First-principles data

The (10-14) surface of CrMoF6 in R-3 was studied in r2SCAN+U, where its surface energy equals 1.28 J/m².
the Fe$_{2}$O(SO$_{4}$)$_{2}$(100) surface in No. 12 was studied in r2SCAN+U, where its surface energy equals 0.51 J/m².
Within r2SCAN+rVV10, the Tl$_{4}$SiS$_{4}$(021) surface in No. 9 is found to have a surface energy of 0.29 J/m².
Within r2SCAN, the Nb$_{3}$AuZn(001) surface in No. 107 is found to have a surface energy of 1.53 J/m².
the TlPaO$_{3}$(100) surface in No. 221 was studied in PBEsol (remark: may be polar), where its surface energy equals 1.19 J/m².
the SrGa(BO$_{3}$)F$_{2}$(10$\bar{1}$2) surface in No. 190 was studied in r2SCAN, where its surface energy equals 0.81 J/m².
Within r2SCAN, the CdSnAsP(010) surface in No. 9 is found to have a surface energy of 0.62 J/m².
Within r2SCAN, the pyrite-type MgSe$_{2}$(100) surface is found to have a surface energy of 0.39 J/m².